DFT results

NbTi3C2N2 (R-3m), at a pressure of 12 GPa by PET-MAD-S 1.6 (machine-learned potential) => cell volume per atom 10 Å3/atom
HgPb3S3Se (R3m) by PET-OMAD-S (machine-learned potential) => C11 30.26 GPa, C12 90.38 GPa, C13 46.55 GPa, C33 78.36 GPa, C44 -31.07 GPa
Pd3Au2AgPb2 (Amm2), on the lattice of Ni3Au2AgPb2 by PBEsol => density of states within about 0.2 eV of the Fermi energy 0.388 states/eV per atom
LiAl2IO6 (R3) by r2SCAN => formation enthalpy -2.1 eV atom⁻¹
Ba3CaS4 (I4/mmm) by SevenNet-l3i5 (machine-learned potential) => cell volume per atom 31 Å3/atom
CdAlAg10 (C2/m), (010) biaxial strain, ε = -2.25% by PBEsol => density of states within about 0.4 eV of the Fermi energy 0.275 states/eV per atom, mean in-plane stress σ∥ (positive = tensile) -3.618 GPa
Au (Fm-3m), +1.5% biaxial strain in the (111) plane, other dimensions held by rSCAN (remark: doubtful) => energy relative to the unstrained structure 7.079 meV atom⁻¹
Hg3MgS4 (R3m), (0001) biaxial strain, ε = +2.4% by BLYP+D3(BJ) => calculated VBM–CBM gap 0.2 eV